Computed values

formula; symmetry; system; method; remark; result
amorphous In-Ga oxide (In:Ga = 1:1); -; O atom (bonded to 2 In and 1 Ga at 1.82 to 2.29 Å), defect-free, quenched sample 8; r²SCAN with semicore states; "such values missed their lab check; a learned potential made the glass"; ¹⁷O quadrupole coupling constant (C_Q) 4.52 MHz
(010)-oriented β-Ga2O3 with a hydroxylated surface (terminal OH: 5.8 × 10¹⁴ cm⁻², bridging OH: 5.8 × 10¹⁴ cm⁻²); -; "C atom (in C2H5O; bonded to 3 H and C) of the adsorbed product of the step OH* + EtOH → OEt* + H2O, areal coverage of 0.73 per square nanometer"; r²SCAN ΔSCF on r²SCAN+rVV10 geometries; "not checked against measurements; the product may have lower forms"; "C 1s core-level shift relative to C bonded to 3 H and C in gas-phase EtOH -1.08 eV; initial-state part of the C 1s shift (relative to C bonded to 3 H and C in gaseous EtOH) 0.17 eV; final-state (screening) part of the C 1s shift (relative to C bonded to 3 H and C in gaseous EtOH) -1.25 eV"
4H-SiC; P63mc; Ti on Si's site next to a vacancy of Si, in its lowest form at each charge; HSE06; not checked against measurements; "relaxation volume of the defect with charge -2, electron chemical potential at the VBM 8.1 Å^3; relaxation volume ΔV_rel of the -2 charge state, Fermi energy at the conduction band edge 7.4 Å^3; strain derivative of the defect formation energy, dE_f/dε, for biaxial tension in the (001) plane, q = -2, EF at the VBM -160 meV/%; strain derivative of the defect formation energy for uniaxial stress along [100] (tensile strain positive), charge state -2, EF at the VBM, minimum over defect orientations -84 meV/%; max. dE_f/dε over orientations (uniaxial stress ∥ [100], tensile ε > 0, q = -2, EF = E_VBM) -53 meV/%"
Pd substituting for Ti in amorphous Ti38B25N37; -; sample mean, one value per site; PBEsol on r²SCAN geometries; "not checked against measurements; a learned potential made the glass; some hops differ from the host atom's; sites were chosen for an easy hop of the host's atom"; "binding energy with an adjacent titanium vacancy, positive when binding is favorable -0.19 eV; relative activation energy for vacancy hopping vs Ti (barrier difference less binding) -0.06 eV"
amorphous SiO2 surface with OSiMe3 and OH densities of 2.1 and 2.1 nm⁻², respectively; -; "C atom (in C11H20O2; bonded to 2 C and O) of reacted 2,2,6,6-tetramethyl-3,5-heptanedione (enol) (turned into C12H23O2 (with CH3 from the slab, on Si)), areal coverage of 0.69 per square nanometer"; HSE06 ΔSCF on r²SCAN+rVV10 geometries; "not checked against measurements; one small patch, and a learned potential made the glass; the surface is metastable, as it has a lower form; other products may be lower"; core-level C 1s binding-energy shift (relative to C bonded to O and 2 C in gaseous Hthd, 1.32, 1.37 and 1.51 Å from its heavy neighbours) -1.74 eV
TiSi; Pnma, No. 62; free-standing (100) slab, 2.93 nm thick,, 36-atomic-layer slab, Ti-terminated on both sides, unrelaxed spacing of 0.86 Å to the subsurface Si layer, T = 300 K, transport along [010], projected onto atomic spheres; r²SCAN; -; "layer-resolved ballistic conductance fraction (layer 1 from the top, Ti plane) 9.0 %; layer-resolved ballistic conductance fraction (layer 2 from the top, Si plane) 0.5 %; layer-resolved ballistic conductance fraction (layer 3 from the top, Si plane) 0.4 %; layer-resolved ballistic conductance fraction (layer 4 from the top, Ti plane) 5.4 %; layer-resolved ballistic conductance fraction (layer 5 from the top, Ti plane) 4.9 %; layer-resolved ballistic conductance fraction (layer 6 from the top, Si plane) 0.3 %"
bare (0001) surface of α-Al2O3; -; "surface Al atom (bonded to 3 O, and to Si of the adsorbate; 0.5 Å above the adsorbate-free surface's top heavy atom) beside intact adsorbed SiH2, areal coverage of 0.73 per square nanometer"; r²SCAN ΔSCF on r²SCAN+rVV10 geometries; "its lab check passed, but had no case like this; its calibration, in a metal, may not carry over; at best metastable, as a reacted form is lower"; Al 2p3/2 BE (vs. E_vac of the adsorbate-free surface, one-point calibration to experiment) 78.27 eV
amorphous InZnO_x (In/Zn = 1/5); -; "O atom (of a hydroxyl; neighbours Zn at 1.99 Å (which has 4 O), Zn at 2.04 Å (4 O), Zn at 2.10 Å (5 O); H at 0.966 Å; 0.97 Å from the defect) at interstitial H (charge +1; as a hydroxyl; nearest metals Zn at 2.3 Å, Zn at 2.4 Å, Zn at 2.4 Å, Zn at 2.5 Å and Zn at 2.9 Å)"; r²SCAN with a full core hole; "such values missed their lab check; a learned potential made the glass; includes a lasting rearrangement of the glass"; "O K-edge absorption onset shift relative to the same atom without the defect 1.54 eV; ΔE_centroid (O K-edge XAS, relative to the same atom without the defect) 1.04 eV"
gas-phase silylation Ni(tmeda)Cl2 + SiH4 → Ni(tmeda)(SiH3)Cl + HCl; -; tmeda: tetramethylethylenediamine; ωB97M-V//ωB97X-D3(BJ); not checked against measurements; Δ‡H at 298 K (singlet PES, referenced to separated reactants) 155.2 kJ/mol
wurtzite ZnO; -; platinum-for-zinc substitution (Pt_Zn), neutral defect with 2 unpaired electrons, Pt moved off its site, 1 × 10²⁰ defects per cm³; PBEsol (partly with r²SCAN force constants) + T-matrix and Boltzmann transport; "the same calculation in r2SCAN missed its lab check; leaves out scattering by the defect's spin or reorientation; the longest shear waves are probably too slow; sensitive to a small gap between the defect's levels"; "average phonon-defect relaxation rate 1/τ at 0.5 THz, force-constant change only 0.33 ns⁻¹; average phonon-defect relaxation rate 1/τ at 1 THz, force-constant change only 11 ns⁻¹"
monoclinic ZrO2; P21/c; Mn on Zr's site, charge +2, spin 1/2, about C1 symmetry, nucleus: O with 1 Mn at 1.87 Å and 2 Zr at 2.10 Å, 1.87 Å from the atom with the most spin; HSE06; "the ground state is unsure; may be spin-contaminated"; "principal component of A(¹⁷O) with the smallest absolute value -7.45 MHz; ¹⁷O A-tensor eigenvalue of intermediate magnitude -15.5 MHz; principal component of A(¹⁷O) with the largest absolute value 31.2 MHz; core-polarisation term of the isotropic ¹⁷O HFCC -5.80 MHz"
gaseous LaH(OiPr)2; -; name: hydridodiisopropoxolanthanum; ωB97M-V//ωB97X-D3(BJ); not checked against measurements; "vertical ionization potential 8.24 eV; AIE (cation rearranges) 6.76 eV; electron affinity (vertical) 0.38 eV; EA_ad 0.45 eV; anion VDE 0.56 eV"